Ca₃Ni₂Ga₄ (C2/m), (010) surface, 4.3 Å film | DFT-r2SCAN | average nearest-neighbour interatomic distance: 2.526 angstrom | slab thickness between the outermost nuclei: 2.740 angstrom | closest atom–atom distance: 2.288 angstrom
PtIn2 (I4/mcm), (101) surface, 6.4 Å film | DFT-r2SCAN | average nearest-neighbour interatomic distance: 2.730 angstrom | slab thickness between the outermost nuclei: 5.084 angstrom | closest atom–atom distance: 2.708 angstrom
Ti₂WB₂, (100)-oriented film, about 9 Å thick (on the ordered crystal's own axes), with Zr for the outermost Ti | DFT-PBEsol | average nearest-neighbour interatomic distance: 2.097 angstrom | thickness d from the bottommost to the topmost atom: 8.297 angstrom | nearest-neighbour separation between a substitutional atom and the host film: 2.371 angstrom
Ru₃PtGeSi₃ (P4mm), (110) surface, 8.5 Å film | DFT-r2SCAN | average nearest-neighbour interatomic distance: 2.453 angstrom | slab thickness between the outermost nuclei: 7.083 angstrom | closest atom–atom distance: 2.334 angstrom
K₃NiO₂ (P4₂/mnm), (100) surface, 12.0 Å film | DFT-r2SCAN | average nearest-neighbour interatomic distance: 2.146 angstrom | slab thickness between the outermost nuclei: 10.06 angstrom | closest atom–atom distance: 1.707 angstrom
MoNi₂ (I4/mmm), (001) surface, 21.5 Å film | DFT-r2SCAN | average nearest-neighbour interatomic distance: 2.521 angstrom | slab thickness between the outermost nuclei: 19.74 angstrom | closest atom–atom distance: 2.467 angstrom
GeI2 (P-3m1), sheet, 1 layer | rev-vdW-DF2 | average nearest-neighbour interatomic distance: 3.018 angstrom | thickness d from the bottommost to the topmost atom: 3.532 angstrom | length of lattice vector a: 4.238 angstrom
W₂Al, (11-20)-oriented film, about 13 Å thick ({110} on the underlying cubic axes), with Pt for the outermost Al | DFT-PBEsol | average nearest-neighbour interatomic distance: 2.637 angstrom | thickness d from the bottommost to the topmost atom: 11.00 angstrom | nearest-neighbour separation between a substitutional atom and the host film: 2.739 angstrom
BaPdAg₂ (R-3m), (11-20) surface, 4.6 Å film | DFT-r2SCAN | average nearest-neighbour interatomic distance: 2.845 angstrom | slab thickness between the outermost nuclei: 3.112 angstrom | closest atom–atom distance: 2.734 angstrom
PdTl₂Br₂Cl₄ (I4/mmm), (101) surface, 11.3 Å film | DFT-HSE06 | average nearest-neighbour interatomic distance: 2.574 angstrom | slab thickness between the outermost nuclei: 8.950 angstrom | closest atom–atom distance: 2.307 angstrom
BiAs₃Se₆ (P2₁/m), (010) surface, 7.7 Å film | DFT-PBEsol | average nearest-neighbour interatomic distance: 2.460 angstrom | slab thickness between the outermost nuclei: 6.629 angstrom | closest atom–atom distance: 2.339 angstrom
CuP₄ (P2₁/c), (010) surface, 9.7 Å film | DFT-r2SCAN | average nearest-neighbour interatomic distance: 2.224 angstrom | slab thickness between the outermost nuclei: 8.887 angstrom | closest atom–atom distance: 2.144 angstrom
InAl2NP2 (I-4m2), (100) surface, 3.7 Å film | DFT-HSE06 | average nearest-neighbour interatomic distance: 2.101 angstrom | slab thickness between the outermost nuclei: 4.142 angstrom | closest atom–atom distance: 1.798 angstrom
SrPdSb (P6₃/mmc), (11-20) surface, 9.0 Å film | DFT-r2SCAN | average nearest-neighbour interatomic distance: 2.794 angstrom | slab thickness between the outermost nuclei: 7.221 angstrom | closest atom–atom distance: 2.574 angstrom
SrPtAuSn₂ (P4/nmm), (100) surface, 7.0 Å film | DFT-r2SCAN | average nearest-neighbour interatomic distance: 2.831 angstrom | slab thickness between the outermost nuclei: 5.166 angstrom | closest atom–atom distance: 2.615 angstrom
Ta₄Mo, (001)-oriented film, about 8 Å thick ({100} on the underlying cubic axes), with V for the outermost Ta | DFT-PBEsol | average nearest-neighbour interatomic distance: 2.657 angstrom | thickness d from the bottommost to the topmost atom: 5.771 angstrom | nearest-neighbour separation between a substitutional atom and the host film: 2.625 angstrom